Computed values

Compound & Symmetry & Method & Calculated gap of one spin [eV] \\
\hline
manganese selenide Mn$_{5}$Se$_{8}$ & P$\bar{3}$m1 & HSE06 hybrid DFT & 1.52 \\